With PET-OMAD-S (machine-learned potential), we obtain for TaAu (No. 221) an enthalpy of mixing ΔH_mix with respect to pure Im-3m tantalum and Im-3m gold of 125.0 meV atom⁻¹.